Computed values

Formula	Symmetry	Case	Method	Remark	Highest zone-center phonon frequency [cm-1]
Ag1 Au3 Li4 S4	C2/m	-	DFT-PBEsol	without LO-TO splitting	403
Al1 In6 N7	I-4m2	-	DFT-r2SCAN	without LO-TO splitting	655
Sc3ZnC	Pm-3m	-	DFT-PBEsol	without LO-TO splitting	409
C4 Ge1 Si4 Sn1	I-4	uniaxially strained by +1.5% along [001]	DFT-PBEsol	without LO-TO splitting	756
L12 TiAl3	Pm-3m	+4.5% shear strain between [110] and [001]	DFT-r2SCAN	without LO-TO splitting	375
Br1 F2 K1	P63/mmc	same cell size and shape as RbBrF2	DFT (LDA)	without LO-TO splitting	512
As4 Ga5 N1	Imm2	-	PET-OMat-S (machine-learned potential)	without LO-TO splitting	534
Zr5Ru3	P4/mmm	-	DFT-PBEsol	without LO-TO splitting	247